Simulation summary

| Crystal | Symmetry | Case | Method | Remark | Result |
|---|---|---|---|---|---|
| orthorhombic PdZn5(010) surface | Cmmm | 5.8 Å slab | r2SCAN | - | work function 4.41 eV |
| Cs2BaCd2Te4 | C2/m | (010) surface, 4.7 Å film | HSE12 | - | IP 4.84 eV |
| cubic WCrFeAl | F-43m | gallium substitutional on aluminum (GaAl), site fraction 1/8 | r2SCAN | doubtful | cell spin magnetic moment 8.048 μB |
| LaScPd2Ga2 | - | (10-10)-oriented slab, approx. thickness 12 Å, Al instead of the outermost Ga | PBEsol | - | work function 4.38 eV |
| trigonal Zn6Se5Te | P3m1 | chlorine substitutional on selenium (ClSe) (site 1 of 5), with 5% chlorine | r2SCAN | - | a 4.075 Å; cell parameter along the c axis 19.95 Å; average distance from the dopant site to its 4 nearest neighbors 2.624 Å; ΔV_atom/V_atom 0.948 % |
| orthorhombic Sc4BiTe3 | Pmm2 | - | AM05 | - | N(E) within ~0.4 eV of EF 0.670 states/eV per atom |
| Ti3In | - | (10-10)-oriented slab, approx. thickness 10 Å, Bi instead of the outermost In | PBEsol | - | mean distance to the closest neighbouring atom 2.791 Å; thickness t measured between outermost atomic centres 8.934 Å; nearest-neighbour separation between a substitutional atom and the host film 2.964 Å |
| rhombohedral CoNiSn4(11-20) surface | R-3m | 6.5 Å slab | LDA | - | work function 4.65 eV |
| monoclinic ZrNi5Zn7 | C2 | - | OFR2 | - | N(E) within ~0.4 eV of EF 0.571 states/eV per atom |
| Sb2AsS2 | C2/m | Al substituting for S (3-fold site), 12.5% Al | HSE06+D3(BJ) | - | N(E) within ~0.4 eV of EF 0.152 states/eV per atom |
| tetragonal MgAg2GeS4(100) surface | I-4 | 5.6 Å slab | LDA | doubtful: it includes the strain energy of another functional's geometry | specific surface energy 0.51 J/m² |
| monoclinic Mg2C3(100) surface | C2/m | 14.0 Å slab | LDA | - | E_vac − E_CBM 3.56 eV |